{"formula": "Rb5NaBi2", "sg": "P63/mmc", "xc": "r²SCAN+rVV10", "average QTAIM atomic volume of Rb [Å^3]": 38.0, "average QTAIM atomic volume of Na [Å^3]": 16.0, "average QTAIM atomic volume of Bi [Å^3]": 91.8}
{"formula": "CaY4Au5", "sg": "P4/mmm", "xc": "DFT-r2SCAN", "average QTAIM atomic volume of Ca [Å^3]": 14.3, "average QTAIM atomic volume of Y [Å^3]": 15.5, "average QTAIM atomic volume of Au [Å^3]": 31.2}
{"formula": "Hf2Ni9Te", "sg": "P4/mmm, no. 123", "xc": "DFT-r2SCAN", "average QTAIM atomic volume of Hf [Å^3]": 11.9, "average QTAIM atomic volume of Ni [Å^3]": 12.2, "average QTAIM atomic volume of Te [Å^3]": 18.2}
{"formula": "Ca2Ni3IrSi4", "sg": "P-4m2, no. 115", "xc": "DFT-r2SCAN", "average QTAIM atomic volume of Ca [Å^3]": 12.2, "average QTAIM atomic volume of Ni [Å^3]": 15.1, "average QTAIM atomic volume of Ir [Å^3]": 23.8, "average QTAIM atomic volume of Si [Å^3]": 14.7}
{"formula": "wurtz-stannite Cu2ZnSiS4", "xc": "DFT-r2SCAN", "average QTAIM atomic volume of Cu [Å^3]": 13.6, "average QTAIM atomic volume of Zn [Å^3]": 12.9, "average QTAIM atomic volume of Si [Å^3]": 6.1, "average QTAIM atomic volume of S [Å^3]": 24.3}
{"formula": "ZnO", "sg": "Pnma, no. 62", "xc": "DFT-r2SCAN", "average QTAIM atomic volume of Zn [Å^3]": 10.7, "average QTAIM atomic volume of O [Å^3]": 13.4}
{"formula": "CePaAsN2", "sg": "I4mm, no. 107", "xc": "DFT-r2SCAN", "average QTAIM atomic volume of Ce [Å^3]": 17.8, "average QTAIM atomic volume of Pa [Å^3]": 18.3, "average QTAIM atomic volume of As [Å^3]": 30.5, "average QTAIM atomic volume of N [Å^3]": 12.0}
{"formula": "Pd3AuBi2Sb6", "sg": "R-3, no. 148", "xc": "DFT-r2SCAN", "average QTAIM atomic volume of Pd [Å^3]": 20.2, "average QTAIM atomic volume of Au [Å^3]": 24.1, "average QTAIM atomic volume of Bi [Å^3]": 26.6, "average QTAIM atomic volume of Sb [Å^3]": 25.7}
{"formula": "KHPo", "sg": "Pm", "xc": "r²SCAN+rVV10", "average QTAIM atomic volume of K [Å^3]": 23.8, "average QTAIM atomic volume of H [Å^3]": 8.4, "average QTAIM atomic volume of Po [Å^3]": 56.5}
{"formula": "Cs2RbMgCl5", "sg": "Immm, no. 71", "xc": "r²SCAN+rVV10", "average QTAIM atomic volume of Cs [Å^3]": 37.4, "average QTAIM atomic volume of Rb [Å^3]": 29.7, "average QTAIM atomic volume of Mg [Å^3]": 5.5, "average QTAIM atomic volume of Cl [Å^3]": 33.3}
{"formula": "VIrPt2", "sg": "P4/mmm, no. 123", "xc": "DFT-r2SCAN", "average QTAIM atomic volume of V [Å^3]": 8.9, "average QTAIM atomic volume of Ir [Å^3]": 16.3, "average QTAIM atomic volume of Pt [Å^3]": 16.2}
{"formula": "BaGa2Se4", "sg": "Cccm, no. 66", "xc": "r²SCAN+rVV10", "average QTAIM atomic volume of Ba [Å^3]": 27.7, "average QTAIM atomic volume of Ga [Å^3]": 13.9, "average QTAIM atomic volume of Se [Å^3]": 35.2}
{"formula": "AgBiIn4Se8", "sg": "R3m, no. 160", "xc": "r²SCAN+rVV10", "average QTAIM atomic volume of Ag [Å^3]": 24.3, "average QTAIM atomic volume of Bi [Å^3]": 23.0, "average QTAIM atomic volume of In [Å^3]": 18.4, "average QTAIM atomic volume of Se [Å^3]": 32.3}
{"formula": "CaB12", "sg": "Fm-3m, no. 225", "xc": "DFT-r2SCAN", "average QTAIM atomic volume of Ca [Å^3]": 10.7, "average QTAIM atomic volume of B [Å^3]": 7.9}
{"formula": "ZnBe2Se3", "sg": "Cc, no. 9", "xc": "DFT-r2SCAN", "average QTAIM atomic volume of Zn [Å^3]": 14.0, "average QTAIM atomic volume of Be [Å^3]": 2.4, "average QTAIM atomic volume of Se [Å^3]": 31.5}
{"formula": "Ba7Ru4O15Cl2", "sg": "R-3m, no. 166", "xc": "DFT-r2SCAN", "average QTAIM atomic volume of Ba [Å^3]": 23.8, "average QTAIM atomic volume of Ru [Å^3]": 10.1, "average QTAIM atomic volume of O [Å^3]": 13.2, "average QTAIM atomic volume of Cl [Å^3]": 37.5}
{"formula": "La2HfO5", "sg": "Pnma, no. 62", "xc": "DFT-r2SCAN", "average QTAIM atomic volume of La [Å^3]": 18.9, "average QTAIM atomic volume of Hf [Å^3]": 10.5, "average QTAIM atomic volume of O [Å^3]": 15.2}
{"formula": "Mg3RhAl3Ge2", "sg": "P-62m, no. 189", "xc": "DFT-r2SCAN", "average QTAIM atomic volume of Mg [Å^3]": 6.2, "average QTAIM atomic volume of Rh [Å^3]": 36.7, "average QTAIM atomic volume of Al [Å^3]": 10.0, "average QTAIM atomic volume of Ge [Å^3]": 35.2}
{"formula": "Hf3Pd2Cu2As4", "sg": "Pm", "xc": "DFT-r2SCAN", "average QTAIM atomic volume of Hf [Å^3]": 14.1, "average QTAIM atomic volume of Pd [Å^3]": 18.4, "average QTAIM atomic volume of Cu [Å^3]": 13.1, "average QTAIM atomic volume of As [Å^3]": 21.6}
{"formula": "Yb2AmTaO6", "sg": "P2_1/c, no. 14", "xc": "DFT-r2SCAN", "average QTAIM atomic volume of Yb [Å^3]": 14.1, "average QTAIM atomic volume of Am [Å^3]": 18.9, "average QTAIM atomic volume of Ta [Å^3]": 9.1, "average QTAIM atomic volume of O [Å^3]": 13.5}
{"formula": "rock-salt InN", "xc": "DFT-r2SCAN", "average QTAIM atomic volume of In [Å^3]": 12.2, "average QTAIM atomic volume of N [Å^3]": 13.0}
{"formula": "RaS2O7", "sg": "P-1, no. 2", "xc": "DFT-r2SCAN", "average QTAIM atomic volume of Ra [Å^3]": 28.5, "average QTAIM atomic volume of S [Å^3]": 3.8, "average QTAIM atomic volume of O [Å^3]": 16.9}
{"formula": "Ba5In2Ga", "sg": "Pbam", "xc": "DFT-r2SCAN", "average QTAIM atomic volume of Ba [Å^3]": 34.9, "average QTAIM atomic volume of In [Å^3]": 55.5, "average QTAIM atomic volume of Ga [Å^3]": 49.0}
{"formula": "La3Pt6Ga2", "sg": "Im-3m, no. 229", "xc": "DFT-r2SCAN", "average QTAIM atomic volume of La [Å^3]": 23.5, "average QTAIM atomic volume of Pt [Å^3]": 21.0, "average QTAIM atomic volume of Ga [Å^3]": 15.0}